At the r2SCAN+rVV10 level, Si2H6 adsorbed on Si(100)-(2×1), with one OH and one H on each dimer, and every OH on the same side of the row (coverage 0.85 per nm², intact) (remark: at best metastable, as a reacted form is lower in r2SCAN+rVV10) shows a deformation energy of the substrate of 0.07 eV, an adsorbate contribution to the deformation energy of 0.05 eV, an adsorbate-surface interaction energy E_int at the adsorbed geometry of -0.50 eV and a dispersion component of the adsorption energy from the nonlocal correlation functional of -0.28 eV.
According to r2SCAN+rVV10, acetic acid adsorbed on diamond(100)-(2×1), with one H on each dimer atom (molecular adsorption, coverage 0.99 nm⁻²) has a deformation energy of the substrate of 0.00 eV, an adsorbate contribution to the deformation energy of 0.00 eV, an adsorbate-surface interaction energy E_int at the adsorbed geometry of -0.31 eV and a dispersion component of the adsorption energy from the nonlocal correlation functional of -0.21 eV.
At the r2SCAN+rVV10 level, acetylacetone (enol) adsorbed on bare bixbyite In2O3(111) (coverage 0.56 per nm², intact) (remark: at best metastable, as a reacted form is lower in r2SCAN+rVV10) shows a deformation energy of the substrate of 1.08 eV, an adsorbate contribution to the deformation energy of 2.31 eV, an adsorbate-surface interaction energy E_int at the adsorbed geometry of -5.22 eV and a dispersion component of the adsorption energy from the nonlocal correlation functional of -0.54 eV.
According to r2SCAN+rVV10, WF₆(ads) on clean Al(111) (molecular adsorption, coverage 0.91 nm⁻²) (remark: partly dissociated, with a bond stretched by over 18%; at best metastable, as a reacted form is lower in r2SCAN+rVV10) has a deformation energy of the substrate of 0.30 eV, an adsorbate contribution to the deformation energy of 5.79 eV, an adsorbate-surface interaction energy E_int at the adsorbed geometry of -7.47 eV and a dispersion component of the adsorption energy from the nonlocal correlation functional of -0.32 eV.